Calculated properties

DFT (r2SCAN) run on tetragonal Ga1 Sb2 Tl1 [P-4m2] finished: incompressibility = 43 GPa
GW (G₀W₀@PBE) run on Zr2Fe2AsI [R3m] finished: theoretical minimum direct energy gap = 0.245 eV